formula & case & theory & remark & result \\
\hline
a-InGaZnO$_4$ (6.9 OH/nm²) & reaction O-H* + Ru(tmm)(CO)3 → O-Ru(CO)3(tmm·H)* (Ru(tmm)(CO)3 = tricarbonyl(trimethylenemethane)ruthenium) at a full inhibitor layer of (dimethylamino)trimethylsilane (bound by SiMe3(NMe2) + H* → SiC3H9* + C2H7N; 3.4 per nm²), supercell area 1.16 nm², p$_{gas}$ = 10 Pa & transition-state theory on r2SCAN+rVV10 & not checked against measurements; a surface atom is drawn up, over an unknown barrier; from a constrained structure, not a true saddle; one patch of a glass that a learned potential made; the final products' energy is unknown; the slab has a lower form; with estimated vibrations & log10 of net reaction events per site per second at 150 °C, disregarding competing reactions -36.2; log10 of net reaction events per site per second at 250 °C, disregarding competing reactions -29.4; log10 of net reaction events per site per second at 350 °C, disregarding competing reactions -24.8 \\
a-HfO$_2$ (6.7 OH/nm²) & reaction [C4H12NSi]* + Ru(tmm)(CO)3 → [C4H12NSi]Ru(tmm)(CO)2* + CO (Ru(tmm)(CO)3 = tricarbonyl(trimethylenemethane)ruthenium) at a full inhibitor layer of bis(dimethylamino)dimethylsilane (bound by SiMe2(NMe2)2 + H* → SiC4H12N* + C2H7N; 1.7 per nm²), supercell area 1.19 nm², p$_{gas}$ = 10 Pa & transition-state theory on HSE06-D3(BJ)//r2SCAN+rVV10 & not checked against measurements; an unconfirmed saddle; one patch of a glass that a learned potential made; with estimated vibrations & log10 of net reaction events per site per second at 150 °C, disregarding competing reactions -19.0; log10 of net reaction events per site per second at 250 °C, disregarding competing reactions -15.5; log10 of net reaction events per site per second at 350 °C, disregarding competing reactions -13.0 \\
bare Ru(0001) & reaction RuO4 → RuO3* + O* at a full inhibitor layer of hexafluoroacetylacetone (enol) (bound by Hhfac → C5HO2F6* + ½ H2; 2.5 per nm²), less one molecule per cell,, 1.57 nm² cell, gas at 10 Pa & transition-state theory on rev-vdW-DF2//r2SCAN+rVV10 & not checked against measurements; from a constrained structure, not a true saddle; the inhibitors move aside, over an unknown barrier; with estimated vibrations & log10 of net reaction events per site per second at 150 °C, disregarding competing reactions 4.2; log10 of net reaction events per site per second at 250 °C, disregarding competing reactions 3.9; log10 of net reaction events per site per second at 350 °C, disregarding competing reactions 3.5 \\
W (110), bare & reaction [C4H7O]* + Mo(PhEt)2 → [C4H7O]Mo(PhEt)* + PhEt (Mo(PhEt)2 = bis(ethylbenzene)molybdenum) at a full inhibitor layer of butanal (bound by butanal → C4H7O* + ½ H2; 4.0 per nm²), supercell area 1.48 nm², p$_{gas}$ = 10 Pa & transition-state theory on r2SCAN+rVV10 & not checked against measurements; a structure isn't fully relaxed; from a constrained structure, not a true saddle; the separated products may be too high; with estimated vibrations & log10 of net reaction events per site per second at 150 °C, disregarding competing reactions -16.4; log10 of net reaction events per site per second at 250 °C, disregarding competing reactions -13.9; log10 of net reaction events per site per second at 350 °C, disregarding competing reactions -12.1 \\
a-SiO$_2$ (4.1 OH/nm²) & reaction O-H* + Ru(EtCp)2 → O-Ru(EtCp)* + EtCpH (Ru(EtCp)2 = bis(ethylcyclopentadienyl)ruthenium) at a full inhibitor layer of butyl(dimethylamino)dimethylsilane (bound by SiMe2(nBu)(NMe2) + H* → SiC6H15* + C2H7N; 2.1 per nm²), less one molecule per cell,, supercell area 1.45 nm², p$_{gas}$ = 10 Pa & transition-state theory on r2SCAN+rVV10 & not checked against measurements; an unconfirmed saddle; one patch of a glass that a learned potential made; the separated products may be too high; the slab has a lower form; with estimated vibrations & log10 of net reaction events per site per second at 150 °C, disregarding competing reactions -19.8; log10 of net reaction events per site per second at 250 °C, disregarding competing reactions -15.7; log10 of net reaction events per site per second at 350 °C, disregarding competing reactions -13.0 \\
Si(100)-(2×1) with two H per dimer, one on each dimer atom & reaction Si-H* + HfCp2Me2 → Si-Me* + HfH(C5H5)2Me (HfCp2Me2 = bis(cyclopentadienyl)dimethylhafnium), supercell area 1.18 nm², p$_{gas}$ = 10 Pa & transition-state theory on optB88-vdW//r2SCAN+rVV10 & r2SCAN+rVV10 missed its lab check on sticking probabilities; with estimated vibrations & log10 of net reaction events per site per second at 150 °C, disregarding competing reactions -9.1; log10 of net reaction events per site per second at 250 °C, disregarding competing reactions -7.9; log10 of net reaction events per site per second at 350 °C, disregarding competing reactions -7.0; log10 of net reaction events per site per second at 450 °C, disregarding competing reactions -6.4 \\
Si$_{0.5}$Ge$_{0.5}$(100)-(2×1) with the dangling bond of each dimer atom saturated by one Cl & reaction Cl* + Si2H6 → SiH3* + SiH3Cl, supercell area 1.22 nm², p$_{gas}$ = 10 Pa & transition-state theory on r2SCAN+rVV10 & this method missed its lab check on sticking probabilities; a lower, reacted state exists; one random arrangement of the alloy; with estimated vibrations & log10 of net reaction events per site per second at 150 °C, disregarding competing reactions -18.3; log10 of net reaction events per site per second at 250 °C, disregarding competing reactions -14.7; log10 of net reaction events per site per second at 350 °C, disregarding competing reactions -12.3; log10 of net reaction events per site per second at 450 °C, disregarding competing reactions -10.4 \\
amorphous Si3N4 with 4.3 NH2 and 4.3 NH per nm² & reaction [CH3O3S]* + Mo(CO)6 → [CH3O3S]Mo(CO)5* + CO at a full inhibitor layer of methanesulfonic acid (bound by MeSO3H + NH2* → CH3SO3* + NH3; 3.4 per nm²), less one molecule per cell,, 1.16 nm² cell, gas at 10 Pa & transition-state theory on r2SCAN+rVV10 & not checked against measurements; its edge-sharing tetrahedra may be unusually reactive; one patch of a glass that a learned potential made; the slab has a lower form; with estimated vibrations & log10 of net reaction events per site per second at 150 °C, disregarding competing reactions -11.4; log10 of net reaction events per site per second at 250 °C, disregarding competing reactions -9.2; log10 of net reaction events per site per second at 350 °C, disregarding competing reactions -7.6 \\